First-principles data

Q: What does DFT (PBEsol) give for a thin film exposing the (11-20) face of BaRhTeO6 (about 8 Å thick (on the ordered crystal's own axes))?
A: The calculated VBM–CBM gap is 0.0 eV.

Task: estimate the DFT (PBEsol) result for an orthorhombic VSnS4(110) slab (Imma) (7.4 Å film).
Answer: near-Fermi-level density of states (DOS, window half-width ≈ 0.2 eV) 0.352 states/eV per atom and largest on-site spin moment 1.175 Bohr magnetons

Q: What does DFT (PBEsol) give for an orthorhombic MoIrAl(100) slab (Imma) (13.7 Å film)?
A: The near-Fermi-level density of states (DOS, window half-width ≈ 0.2 eV) is 0.640 states/eV per atom.

Q: What does DFT (PBEsol) give for a hexagonal NpPd3(0001) slab (P63/mmc) (16.5 Å film)?
A: The mean nearest-neighbour distance is 2.821 Å, the height difference between the highest and lowest nuclei in the film is 14.40 Å and the shortest nearest-neighbor distance is 2.779 Å.